Computed values

[DFT-r2SCAN] La2CuIrO6 [P21/c]: E_f = -2.30 eV/atom
[DFT-PBE] LiZrCoSn [F-43m, No. 216]: E_f = -0.49 eV/atom
[DFT-r2SCAN] Li2MgBi [F-43m, No. 216]: E_f = -0.30 eV/atom
[r2SCAN+rVV10] LaPtIn [P-62m]: E_f = -1.09 eV/atom
[r2SCAN+rVV10] NaBaBi [P-62m, No. 189]: E_f = -0.97 eV/atom
[DFT-PBE] MnRu2Te [Fm-3m, No. 225]: E_f = 0.15 eV/atom
[r2SCAN+rVV10] Rb2Na4O3 [P-3m1, No. 164]: E_f = -1.26 eV/atom
[r2SCAN+rVV10] Ag2PaF7 [C2/c, No. 15]: E_f = -2.95 eV/atom